Simulation summary

Formula, Case, Method, Theoretical band gap [eV], lab value
chalcopyrite cadmium tin diarsenide, "-1.5% (100) biaxial strain, out-of-plane dimension fixed", HISS, 0.78, "unstrained CdSnAs2 (chalcopyrite, I-42d): band gap = 0.26 eV (298 K)"